crystal  symmetry  case  functional  ω at 50% κ_ph accumulation [1/cm]  ω at 90% κ_ph accumulation [1/cm]
triclinic Ca2(Se2O5)(SeO3)  P-1  temperature: 300 K  r2SCAN meta-GGA  38  163
tetragonal MgFeCrO4  P4_122  temperature: 600 K  r2SCAN+U  76  139
triclinic BiAs2S4  P1  temperature: 300 K  r2SCAN+rVV10  23  73
kieserite-type CoSO4·H2O  -  temperature: 300 K  r2SCAN+U  62  193
monoclinic CaSn2F6  C2/c  temperature: 300 K  r2SCAN meta-GGA  36  158
BiAlTeO6  P312  at 600 K  r2SCAN meta-GGA  72  357
tetragonal MgIrTaO6  P4_2nm  temperature: 300 K  r2SCAN meta-GGA  60  160
orthorhombic SrCaAl4O8  Imm2  temperature: 600 K  r2SCAN meta-GGA  91  680